| Formula | Symmetry | Case | Functional | Remark | Result |
|---|---|---|---|---|---|
| monoclinic P21/c Hf₀.₅Zr₀.₅O₂ with 3.12% cation-site Ca doping and 1.56% of O sites vacant for charge compensation | - | no applied stress, one SQS realization with cell contents Zr₁₆Hf₁₅CaO₆₃ | r2SCAN+rVV10 | not checked against measurements | polycrystalline bulk modulus in the Hill approximation 184 GPa; modulus of rigidity (Hill average) 94 GPa |
| RuI(CO)₂⁻ + I dissociation channel of electron attachment to an isolated RuI₂(CO)₂ molecule | - | - | r2SCAN-D4//ωB97X-D3(BJ) | not checked against measurements | 0 K thermochemical threshold energy -0.53 eV |
| wurtzite Al₀.₆₇Sc₀.₃₃N co-doped with Zn (4.17% of cation sites) and Si (4.17% of cation sites) | - | no applied stress, one SQS realization with cell contents Al₂₈Sc₁₆Si₂Zn₂N₄₈ | r2SCAN | - | piezoelectrically stiffened longitudinal sound velocity along the c axis 8.66 km/s |
| bare GaAs(110) surface | - | surface Ga atom (bonded to 3 As, and to N of the adsorbate; 0.2 Å below the adsorbate-free surface's top heavy atom) beside intact adsorbed SiMe3(NMe2), θ = 0.74 nm⁻² | HSE06 ΔSCF on r2SCAN+rVV10 geometries | its lab check passed, but had no case like this; its calibration, in a metal, may not carry over | EB(Ga 2p3/2) (adsorbate-free surface E_vac = 0, calibrated to one experimental line) 1121.97 eV |
| pseudomorphic rhenium on magnesium (0001) | - | - | PBEsol | the same calculation in r2SCAN+rVV10 missed its lab check on wetting | energy per atom to add ML 1, referenced to strain-free bulk metal (negative if wetting) 3.33 eV; incremental formation energy per atom of layer 2 vs. unstrained bulk metal -0.38 eV; incremental formation energy per atom of layer 3 vs. unstrained bulk metal 1.01 eV; excess surface energy of the monolayer-covered substrate over the bare substrate, bulk-metal reference 6.10 J/m^2; energy released per atom on forming the first monolayer from free gas-phase atoms (positive if exothermic) 5.46 eV; energy change per atom on swapping the first monolayer with the substrate's outermost layer -1.29 eV |
| amorphous Ta₂O₅ with 4.7 OH per 100 Å² of surface | - | reaction Ru(EtCp)(dmpd) → Ru(EtCp)* + dmpd* (Ru(EtCp)(dmpd) = (2,4-dimethylpentadienyl)(ethylcyclopentadienyl)ruthenium), A = 1.27 nm², P = 10 Pa | transition-state theory on HSE06-D3(BJ)//r2SCAN+rVV10 | r2SCAN+rVV10 missed its lab check on sticking probabilities; a lower path may exist; one patch of a glass that a learned potential made; the product can fall back, so it assumes a further step that takes 1 s; the slab has a lower form; with estimated vibrations | log10(r_net / s⁻¹) per site at 150 °C, competing reactions neglected -31.7; log10(r_net / s⁻¹) per site at 250 °C, competing reactions neglected -25.6; log10(r_net / s⁻¹) per site at 350 °C, competing reactions neglected -23.2; log10(r_net / s⁻¹) per site at 450 °C, competing reactions neglected -21.9 |
| SiC (4H polytype, (0001) surface, one H bound to each top Si) | - | reaction Si-H* + HfCl4 → Si-HfCl3* + HCl, 0.98 nm² surface unit cell | optB88-vdW//r2SCAN+rVV10 | r2SCAN+rVV10 missed its lab check on barriers; on the hexagonally stacked one of this polytype's two terraces | reaction barrier from the adsorbed state 2.79 eV; saddle-point energy relative to the isolated reactants 2.35 eV |
| tetragonal PbAu₂Ca₂ | P4/mbm | r2SCAN lattice parameters and atomic positions | HSE06 | - | ballistic conductance per unit area across the (001) plane 0.504 ×10¹⁵ S/m²; ballistic conductance per unit area across the (100) plane 0.380 ×10¹⁵ S/m²; ballistic conductance per unit area across the (110) plane 0.372 ×10¹⁵ S/m²; ballistic conductance per unit area across the (101) plane 0.528 ×10¹⁵ S/m²; ballistic conductance per unit area across the (111) plane 0.531 ×10¹⁵ S/m² |
| monoclinic ZrO2 | P21/c | Cr on Zr's site, net spin 3 μB at charge -1 and 4 μB at charge -2 | HISS | - | mass-weighted atomic displacement between the relaxed -1 and -2 charge states 5.92 amu^½ Å; largest shift in atomic position between the relaxed -1 and -2 charge states 0.66 Å |
| N2 adsorbed on Si-terminated ZrSi2(021) (axes c < a < b) | - | - | optB88-vdW//rev-vdW-DF2 | the same calculation in rev-vdW-DF2 missed its lab check | adsorbate binding energy (negative = attractive) -0.38 eV; reaction energy of formation from gaseous NH₃ and gaseous H₂ 1.17 eV |
| amorphous In-Ga-O with In:Ga = 1:5 | - | Ga atom (bonded to 5 O; 3.01 Å from the defect) at an O vacancy holding one H (charge -1; as H on metal; the missing O was bonded to 1 In and 3 Ga; nearest metals Ga at 1.5 Å, Ga at 2.1 Å, Ga at 2.1 Å, In at 2.3 Å and In at 3.5 Å) | LAK on r2SCAN geometries | such values missed their lab check; a learned potential made the glass; metals trap two of the electrons, and in HSE06 such forms are almost never as stable as charge +1 | ⁷¹Ga quadrupolar coupling constant C_Q 11.6 MHz |
| low-density a-InGaZnO₄ (ρ = 5.53 g/cm³) | - | O atom (bonded to 1 In, 1 Ga and 1 Zn; 3.05 Å from the defect) at interstitial H (charge -1; as H on metal; nearest metals Ga at 1.6 Å, Zn at 2.0 Å, Ga at 2.6 Å, Zn at 3.1 Å and In at 3.2 Å) | LAK on r2SCAN geometries | such values missed their lab check; a learned potential made the glass; usually not the lowest form at this charge | ¹⁷O NMR quadrupolar coupling parameter C_Q 5.12 MHz |
| reaction Ru(tmm)(CO)2* → Ru(CO)2* + tmm* on Al-terminated RuAl(100) | - | tmm: trimethylenemethane | harmonic transition-state theory on RPBE//rev-vdW-DF2 | a bond is so stretched that an adsorbate may be little more than its pieces | log₁₀ of the forward rate constant kf (s⁻¹) at 200 °C 10.4; log₁₀ of the forward rate constant kf (s⁻¹) at 300 °C 10.9; log₁₀ of the forward rate constant kf (s⁻¹) at 400 °C 11.3 |
| bare Mo(110) | - | surface Mo atom (bonded to 10 Mo, and to O of the adsorbate; 0.1 Å above the adsorbate-free surface's top heavy atom; one of 2 alike) beside reacted MoOCl4 (split into ClMoO (on Mo) and 3 × Cl (on Mo)), coverage 0.89 per nm² | r2SCAN+rVV10 | other products may be lower | smallest bonded Mo–Mo distance 2.58 Å; longest Mo–Mo bond 3.20 Å; Mo(surface)-O(adsorbate) bond distance 2.11 Å |
| A-type lanthanum sesquioxide | - | oxygen vacancy (V_{O}), 6-fold La-coordinated O site, mean distance 2.73 Å, total magnetic moment 1 μB for q = +1 and 0 μB for q = 0 | DD-r2SCAN | - | mass-weighted atomic displacement between the relaxed +1 and 0 charge states 2.06 amu^½ Å; largest shift in atomic position between the relaxed +1 and 0 charge states 0.08 Å |
| surface reaction CHNH_ads → CNH_ads + H_ads on HfN(100), Hf/N termination | - | - | harmonic transition-state theory on RPBE//rev-vdW-DF2 | the program warned about an electronic state | log₁₀ of the forward rate constant kf (s⁻¹) at 200 °C 1.1; log₁₀ of the forward rate constant kf (s⁻¹) at 300 °C 3.2; log₁₀ of the forward rate constant kf (s⁻¹) at 400 °C 4.7; 300 °C reverse rate constant per site at unit coverages, log10(k/s⁻¹) 6.6 |